DFT results

Calculations on Ca2MgAsN in P21/m, monoclinic with r2SCAN meta-GGA yield an E_f of -1.1 eV/atom.
Calculations on Cu12SbO4(PO4)3 in P3m1, trigonal with r²SCANh yield an E_f of -1.1 eV/atom.